| Compound | Symmetry | System | Theory | Result | experimental value |
|---|---|---|---|---|---|
| stannite-type Cu<sub>2</sub>HgSnSe<sub>4</sub> | - | - | DFT-r2SCAN | density 6.41 g/cm³; energy above competing phases -1 meV/atom; cohesive energy 3.04 eV/atom; states at Fermi level 0.01 per eV per atom | density = 6.514 g/cm³ (tetragonal, calculated from X-ray lattice parameters) |
| W<sub>2</sub>TeSe<sub>3</sub> | P6<sub>3</sub>/mmc | - | DFT-r2SCAN | density 8.72 g/cm³; energy above competing phases 19 meV/atom; cohesive energy 4.77 eV/atom | - |
| Pt2Zn | P2/m | (11-5) surface | DFT-r2SCAN | work function 5.22 eV | - |
| ZrNbFe<sub>3</sub>Rh(01-15) surface | R3m | - | DFT-r2SCAN | surface energy 2.46 J/m2 | - |
| ThCu<sub>4</sub>Au(111) surface | F-43m | - | DFT-r2SCAN | adsorption energy of whole CH4 in r2SCAN -0.14 eV | - |
| MnP<sub>2</sub> | Pnnm | - | DFT-r2SCAN | largest atomic moment 1.68 μB; magnetisation 0.00 T; size of the spin polarisation at Fermi level 0.00 %; lead of parallel spins over the best other order -48 meV per magnetic atom | - |
| Na<sub>2</sub>VSi<sub>2</sub>O<sub>7</sub> | C2/c | - | r²SCAN+U | shear modulus 55 GPa; Young's modulus 138 GPa | - |
| Co28Ni | I-43m | - | DFT-r2SCAN | magnetic moment 1.79 μB/atom | - |